Simulation summary

barium magnesium oxide (Ba₂Mg₃O₅) (Immm, no. 71); r2SCAN meta-GGA; ρ: 4.976 g cm⁻³; average nearest-neighbor distance: 2.184 Å; unit-cell parameter a: 3.667 Å; lattice parameter b: 4.156 Å; c: 18.72 Å; average distance from Ba to its 8 nearest neighbors: 2.820 Å